{"compound": "beta-zinc pyrovanadate", "space_group": "No. 12", "system": "sheared by +5.4% between the [010] and [100] axes", "method": "optB88-vdW", "harmonic mean of the directional hole effective masses [m_0]": 1.910}